Computed values

the surface reaction CH3OH_ads → CH3_ads + OH_ads on Mo(110) with a F precoverage of 7.1 × 10¹⁴ atoms/cm² (1.12 nm² cell) was studied in rev-vdW-DF2 (remark: this method missed its lab check on clean surfaces' barriers; the layer rearranges into a higher form than its reference, and a lower one may exist; the barrier may be too high, as the path starts above the reactants' lowest state), where its reverse activation barrier from the separately adsorbed products equals 2.57 eV. Within r2SCAN with half a core hole, an O atom (neighbours Ga at 1.81 Å (which has 4 O), Ga at 1.86 Å (4 O), In at 2.23 Å (6 O); 2.62 Å from the defect) at an O vacancy (charge +2; the missing O was bonded to 1 In, 1 Ga and 2 Zn; nearest metals Zn at 1.9 Å, Ga at 2.1 Å, Zn at 2.5 Å, In at 3.0 Å and Ga at 3.1 Å) in amorphous InGaZnO4 (remark: such values missed their lab check; a learned potential made the glass) is found to have a shift of the onset of the O K-edge absorption (relative to the same atom without the defect) of 0.05 eV and a shift of the centroid of the O K-edge absorption (relative to the same atom without the defect) of 0.09 eV. Within DFT (r2SCAN), an O atom (bonded to 2 In and 2 Zn at 1.90 to 2.57 Å) in amorphous In-Zn oxide (In:Zn = 1:3) (defect-free, quenched sample 3) (remark: such values missed their lab check; a learned potential made the glass) is found to have a quadrupole coupling C_Q of ¹⁷O of 2.16 MHz and a field-gradient asymmetry η of 0.26. Within DFT (r2SCAN), a freestanding 0.73-nm-thick (110)-oriented thin film of Au in Fm-3m (5 atomic layers) is found to have a relaxed interlayer spacing (layers 1 and 2 from the top) of 1.290 Å, a relaxed interlayer spacing (layers 2 and 3 from the top) of 1.534 Å and a relaxed interlayer spacing (layers 3 and 4 from the top) of 1.534 Å. Within r2SCAN+rVV10, the etch step HF(g) → F (on 1 Hf) + H (on 1 O) (HF splitting its H-F bond, starting over Hf and O) on adsorbate-free amorphous HfO2 (1.19 nm² cell) (remark: not checked against measurements; one patch of a glass that a learned potential made) is found to have an adsorption energy before reaction (negative if bound) of -0.55 eV and a reaction energy (from the separated reactants to the product) of -2.48 eV. B on C's site next to F on C's site in 4H-SiC in P63mc (4H polytype, charge +1, spin 1/2, on the quasi-cubic site of C and the quasi-cubic site of C, about C1 symmetry, nucleus: F with 2 Si at 1.84 to 1.86 Å, part of the defect, 2.54 Å from the atom with the most spin) was studied in r2SCAN on HSE06 geometries (remark: this charge is never the stable one; in a test radical the isotropic part was over 25% off the all-electron value), where its isotropic ¹⁹F hyperfine coupling a equals 1478 MHz and its axial ¹⁹F hyperfine coupling b (A∥ = a + 2b) equals 60.4 MHz. the gas-phase dissociative electron attachment e⁻ + GaMe2(NH3) → GaMe2⁻ + NH3 was studied in B2GP-PLYP-D3(BJ)//ωB97X-D3(BJ) (remark: not checked against measurements), where its thermochemical threshold energy at 0 K equals -0.38 eV. As replacing O (As_O) in MgO (charge -1, no free-carrier scattering, 1e20 defects/cm³) was studied in HSE06 (partly with r2SCAN force constants) + T-matrix and Boltzmann transport (remark: the same calculation in r2SCAN missed its lab check on dopants that give free carriers), where its mean phonon-defect scattering rate from the mass change alone (2 THz) equals 0.63 ns⁻¹, its mean phonon-defect scattering rate from the mass change alone (3 THz) equals 4.4 ns⁻¹, its mean phonon-defect scattering rate from the mass change alone (4 THz) equals 24 ns⁻¹, its mean phonon-defect scattering rate from the mass change alone (6 THz) equals 180 ns⁻¹, its mean phonon-defect scattering rate from the mass change alone (8 THz) equals 32 ns⁻¹ and its mean phonon-defect scattering rate from the mass change alone (12 THz) equals 19 ns⁻¹. a freestanding (101)-oriented ZrO2 thin film 8 cation layers thick, cut from the ferroelectric orthorhombic Pca2_1 phase (polar axis c, with 1 HCl taken up on each face per 37 Å² cell, faces named by its polarization as cut) was studied in r2SCAN+rVV10 (remark: not checked against measurements; the film left that phase as it relaxed, and what it became depends on the search), where its mean cation Bader charge in cation layer 1 (counted from the polarization's positive face) equals 2.62 e, its mean cation Bader charge in cation layer 2 (counted from the polarization's positive face) equals 2.68 e, its mean cation Bader charge in cation layer 3 (counted from the polarization's positive face) equals 2.68 e, its mean cation Bader charge in cation layer 4 (counted from the polarization's positive face) equals 2.68 e, its mean cation Bader charge in cation layer 5 (counted from the polarization's positive face) equals 2.68 e and its mean cation Bader charge in cation layer 6 (counted from the polarization's positive face) equals 2.68 e. Within DFT-PBEsol, the perovskite compound KNbO3 ((001) film at +2% biaxial strain, space group Amm2, pseudocubic axes a ≤ b) (remark: not checked against measurements) is found to have a lattice constant a of 4.085 Å, a lattice constant b of 4.085 Å, a lattice constant c of 3.933 Å, a volume per formula unit of 65.63 Å³ and a mean bond angle at the anions that join octahedra of 170.2 degrees. the reaction TiCp(NH)* → TiCpN* + H* on N/Ti-terminated TiN(100) was studied in RPBE//rev-vdW-DF2 (remark: this method puts whole depositions too far uphill), where its reaction energy (each species adsorbed separately) equals 0.98 eV. Within HSE06-D3(BJ)//r2SCAN+rVV10, the reaction PH3(g) + CH3* → PH2* + CH4(g) (exchange with a surface group; the molecule's H atom bonds to the surface group's C atom, and the rest of the molecule stays on the surface) at a surface Ga atom at the trench's edge on otherwise adsorbate-free β2(2×4) GaAs(001) (a neighbouring As bears H, 2.55 nm² cell) (remark: not checked against measurements) is found to have an adsorption energy before reaction (negative if bound) of -0.95 eV, a reaction energy (from the separated reactants to the separated products) of -0.15 eV, a reaction energy (from the separated reactants to the adsorbed products, before desorption) of -0.46 eV and a desorption energy of the gaseous product of 0.31 eV.